Calculated properties

Formula	Symmetry	System	Theory	Result
OsBaF6	#166	-	GGA-PBEsol	softest optical mode frequency at q = 0 (negative if unstable) -28.60 cm^-1
HgNi2Co	#123	-	GGA-PBEsol	softest optical mode frequency at q = 0 (negative if unstable) 88.90 cm^-1
GaBP2	#156	-	SevenNet-l3i5 (machine-learned potential)	softest optical mode frequency at q = 0 (negative if unstable) 65.70 cm^-1
PbCa2Br6	#162	-	vdW-DF3-opt2	softest optical mode frequency at q = 0 (negative if unstable) 15.59 cm^-1
W2CoLa2Sr2O12	#166	-	PET-OMat-S (machine-learned potential)	softest optical mode frequency at q = 0 (negative if unstable) -185.3 cm^-1
K2TeO4	#139	-	GGA-PBEsol	softest optical mode frequency at q = 0 (negative if unstable) 131.0 cm^-1; mean clamped-ion dielectric constant 3.591; polarization-averaged long-wavelength refractive index 1.895
Ag2PdO2	Immm	+2% biaxial strain in the (010) plane	LDA	softest optical mode frequency at q = 0 (negative if unstable) 27.89 cm^-1
NbCsO3	#160	-	vdW-DF-cx	softest optical mode frequency at q = 0 (negative if unstable) 156.0 cm^-1